crystal; system; method; remark; result
a free-standing (111) film of 5 cation layers cut from cubic (fluorite, Fm-3m) CeO2; with 3 × (O replaced by 2 F) on each face per 51 Å² cell; r²SCAN+rVV10; not checked against measurements; "cation sublattice layer spacing L1–L2 (L1 at the surface, both faces averaged) 3.149 Å; cation sublattice layer spacing L2–L3 (L1 at the surface, both faces averaged) 3.136 Å"
(0001)-cut slab of B4 (wurtzite, P63mc) ZnO with 10 cationic layers and vacuum on both sides; 2×2 in-plane supercell, A = 36 Å², 2 OH⁻ added to the positive termination and an equal number of H⁺ to the negative one; r²SCAN+rVV10; not checked against measurements; "interlayer separation Δz between cation planes 1 and 2 (plane 1 at the positive polar surface) 2.622 Å; interlayer separation Δz between cation planes 2 and 3 (plane 1 at the positive polar surface) 2.601 Å; interlayer separation Δz between cation planes 3 and 4 (plane 1 at the positive polar surface) 2.606 Å; interlayer separation Δz between cation planes 4 and 5 (plane 1 at the positive polar surface) 2.606 Å; interlayer separation Δz between cation planes 5 and 6 (plane 1 at the positive polar surface) 2.607 Å; interlayer separation Δz between cation planes 6 and 7 (plane 1 at the positive polar surface) 2.605 Å"
isolated slab of 6 cation layers cleaved from bulk rutile TiO₂ (P42/mnm) along the (100) plane; 2×2 surface cell, 1 × (3 oxygen atoms replaced by 2 nitrogen atoms) on each face per 54 Å² cell; r²SCAN+rVV10; not checked against measurements; "separation of cation layers 1 and 2 (layer 1 at the face with the higher vacuum level) 2.297 Å; separation of cation layers 2 and 3 (layer 1 at the face with the higher vacuum level) 2.338 Å; separation of cation layers 3 and 4 (layer 1 at the face with the higher vacuum level) 2.292 Å; separation of cation layers 4 and 5 (layer 1 at the face with the higher vacuum level) 2.331 Å; separation of cation layers 5 and 6 (layer 1 at the face with the higher vacuum level) 2.295 Å"
substrate-free film of 6 cation layers cut parallel to (001) from crystalline SnO₂ of the α-PbO₂ structure type (Pbcn); indexed using lattice parameters 4.7, 5.7 and 5.2 Å, 2×1 simulation cell, 3 HF per 54 Å² added to each of the two surfaces; r²SCAN+rVV10; not checked against measurements; "cation sublattice layer spacing L1–L2 (L1 at the surface, both faces averaged) 2.640 Å; cation sublattice layer spacing L2–L3 (L1 at the surface, both faces averaged) 2.613 Å; cation sublattice layer spacing L3–L4 (L1 at the surface, both faces averaged) 2.617 Å"